Calculated properties

tetragonal Co₉Si₄B₂ (110) [I4̄2m, No. 121], terminated by half a layer of CoSi₂, with 2 Co beneath
functional: r2SCAN meta-GGA
out-of-plane displacement of outer cobalt atoms (positive away from the slab centre): -0.22 Å
out-of-plane displacement of outer silicon atoms (positive away from the slab centre): -0.03 Å

tetragonal Nb₃Si (110) [I4̄, No. 82], Nb-terminated, with Nb and Nb beneath
functional: r2SCAN meta-GGA
out-of-plane displacement of outer niobium atoms (positive away from the slab centre): -0.26 Å

monoclinic KYW₂O₈ (potassium yttrium tungstate) [C2/c, No. 15], (221̄) face, terminated by half a layer of O, with O, KWO, half a layer of O and YO beneath
functional: r2SCAN meta-GGA
out-of-plane displacement of outer oxygen atoms (positive away from the slab centre): 0.93 Å

rhombohedral BaTiO3 [R3m], (11-20) surface, ending in half a plane of O over BaTiO
functional: r2SCAN meta-GGA
out-of-plane displacement of outer oxygen atoms (positive away from the slab centre): -0.34 Å